Computed values

[MACE-MPA-0 (machine-learned potential)] Y2InTaO7 (Ama2): formation energy = -3.09 eV atom⁻¹
[PBEsol] argentous fluoride (#194), +1.2% biaxial strain parallel to (0001): density of states within about 0.2 eV of the Fermi energy = 0.368 states/eV per atom, mean Fermi speed = 1.353 10⁵ m/s, strain energy per atom = 0.722 meV/atom, direction-averaged in-plane stress σ_ip (positive for tension) = 0.655 GPa
[PET-OMat-S (machine-learned potential)] In₃PAsSb (#21): lowest zone-center optical phonon frequency (negative if imaginary) = 43.49 cm-1, average lattice thermal conductivity at 300 K = 9.348 W/(m·K), κ_l,avg (300 K, no isotope scattering) = 9.372 W/(m·K)
[HISS+SOC] In₃GaAs₃Sb (#6), uniaxial strain ∥ [001]: -0.75%: computed minimum direct energy gap = 0.244 eV, strain energy per atom = 0.543 meV/atom, longitudinal stress in uniaxial tension (+) or compression (−) = -0.890 GPa